ScVSb (space group #62)
functional: HSE06 hybrid DFT
electronic density of states near the Fermi level (within about 0.4 eV): 0.415 states/eV per atom

K$_2$HgTe$_2$ (space group #72)
functional: optPBE-vdW
theoretical largest spacing between adjacent energy levels near the Fermi level: 1.197 eV
theoretical E$_{LUMO}$ − E$_{HOMO}$: 1.197 eV

BaAuGe (space group #187), (11$\bar{2}$0) surface plane, 8.9 Å film
functional: r2SCAN meta-GGA
surface energy σ: 0.7 J/m²

MgAgInSe$_3$ (space group #8), (010) surface plane, 4.2 Å film
functional: LAK
electron affinity (EA): 3.7 eV

Hf$_2$TiGe$_2$ (space group #127), neutral C$_{i}$, 30-atom cell
functional: r2SCAN meta-GGA
greatest distance moved by any host atom: 0.150 Å

gillardite (H$_6$Cu$_3$NiO$_6$Cl$_2$)
functional: DFT-LDA
electronic density of states near the Fermi level (within about 0.4 eV): 0.449 states/eV per atom
largest atomic spin magnetic moment: 0.000 μB

FePt$_5$ (space group #189)
functional: MEAM (force field)
remark: without LO-TO splitting
maximum zone-center phonon frequency (no LO-TO splitting): 202 cm^-1

Sr$_3$Al$_2$Si$_2$ (space group #71)
functional: r2SCAN meta-GGA
heat of formation: -0.5 eV/atom

hexagonal gadolinium indate, Ga$_{In}$, 1 in 6
functional: HSE06 hybrid DFT
substitutional energy: -0.7 eV

GdCuIn (space group #189)
functional: DFT (PBEsol)
magnetic moment: 2.4 μB per atom

W2Si (space group Fddd), (010) surface, 6.3 Å film
functional: r2SCAN meta-GGA
nearest-neighbor distance averaged over all atoms: 2.501 Å
vertical distance between the film's topmost and bottommost nuclei: 4.860 Å
minimum nearest-neighbour distance: 2.441 Å

CoCu$_2$ (space group #10), (110) surface plane, 8.5 Å film
functional: DFT (PBEsol)
theoretical energy gap: 0.0 eV